Calculated properties

MoSi2 (moly disilicide) in No. 139, Ge substituting for Si at the (110) stacking fault, with a shift of 1/4[1-11] by r²SCAN (remark: not checked against measurements) => E_seg at the site nearest the fault plane, negative for binding 0.058 eV, segregation energy at the lowest-energy site near the fault (negative = bound) -0.002 eV
BP (boron monophosphide) in No. 216, Si_P at the (111) CTB, a rotation twin, charge -1 by HSE06 on r2SCAN geometries (VASP) (remark: not checked against measurements; uncertain by about 0.005 eV from the potential step across the fault) => dopant segregation energy at the site closest to the fault plane, taken from the side of the polar fault with the lower dopant energy, negative values meaning segregation is favored -0.052 eV
Al3Sc in Pm-3m, Cr on Al's site at the superlattice intrinsic stacking fault on (111), with a shift of 1/3[-1-12] by r²SCAN (remark: not checked against measurements) => E_seg at the site nearest the fault plane, negative for binding -0.173 eV, change in fault energy per 1% of sites, estimated for a dilute random solid solution -9.9 mJ/m²
Au (gold) in No. 225, Au-site V at the (111) ISF by RPBE on r2SCAN geometries (remark: not checked against measurements) => E_seg at the site nearest the fault plane, negative for binding 0.056 eV, segregation energy at the lowest-energy site near the fault (negative = bound) 0.004 eV
Nb (columbium) in No. 229, Sb substituting for Nb at the unstable stacking fault for 1/2[1-11] slip on (110) by RPBE on r2SCAN geometries (remark: not checked against measurements) => E_seg at the site nearest the fault plane, negative for binding -0.077 eV
Ge (germanium) in No. 227, Ge-site Tl at the (111) ISF, charge -1 by r2SCAN (VASP) (remark: not checked against measurements) => E_seg at the site nearest the fault plane, negative for binding -0.036 eV
substitutional O at the Al site 2.2 Å below the Al/Ir-terminated IrAl(110) surface, O relaxes off the site by RPBE on rescaled rev-vdW-DF2 geometries (remark: the same calculation in rev-vdW-DF2 missed its lab check on pure metals; metastable, as the impurity lies over 1 eV lower away from the site; reference state: a whole plane shifted sideways, so it may depend on the slab's size) => energy of segregation from the corresponding site 4.4 Å deep to this site (negative if favorable) 0.44 eV
Ru (elemental ruthenium) in No. 194, Al substituting for Ru at the unstable stacking fault for 1/3[1-100] slip on (0001) by PBEsol on r2SCAN geometries (remark: not checked against measurements; the reference site may not be converged) => E_seg at the site nearest the fault plane, negative for binding -0.530 eV
RuAl in Pm-3m, Ga on Ru's site at the antiphase boundary on (110), with a shift of 1/2[1-11], after sliding sideways from the ideal structure by PBEsol on r2SCAN geometries (remark: not checked against measurements; the reference site may not be converged) => E_seg at the site nearest the fault plane, negative for binding 0.069 eV, segregation energy at the lowest-energy site near the fault (negative = bound) -0.012 eV
WSi2 in I4/mmm, Hf on W's site at the stacking fault on (110), with a shift of 1/4[1-11] by PBEsol on r2SCAN geometries (remark: not checked against measurements) => E_seg at the site nearest the fault plane, negative for binding -0.232 eV
NiAl in Pm-3m, Mo on Al's site at the antiphase boundary on (110), with a shift of 1/2[1-11], after sliding sideways from the ideal structure by PBEsol on r2SCAN geometries (remark: not checked against measurements) => E_seg at the site nearest the fault plane, negative for binding -0.341 eV
SiC (carborundum) in No. 186, substitutional In on the Si site at the (5,3) triple Shockley stacking fault on the (0001) plane, 4H polytype, Zhdanov numbers counted towards the Si face, charge -1 by PBEsol on rescaled r2SCAN geometries (VASP) (remark: not checked against measurements; uncertain by about 0.01 eV from the potential step across the fault) => segregation energy (on the site nearest the fault plane, negative if bound, from the bulk's hexagonal site, from the side of the polar fault on which the guest's energy is lower) 0.140 eV, segregation energy (on the lowest site near the fault, negative if bound, from the bulk's hexagonal site, from the side of the polar fault on which the guest's energy is lower) 0.059 eV